First-principles data

Si interstitial defect near the interface between SiO2 and the underlying Si3N4 (interface 1, 2.4 Å into a-Si3N4, bonds to 2 N + 1 O + 1 Si (q = +2) and to 2 N + 1 Si (q = -2)) was studied in HSE (remark: one site in one model; shallow levels aren't counted; includes a wider rearrangement of the stack; the defect moves or rebonds away from this site; its depth differs with its charge), where its stable charge state at the VBM of amorphous Si3N4 equals 2 e and its q(EF = E_CBM), a-Si3N4 equals -2 e.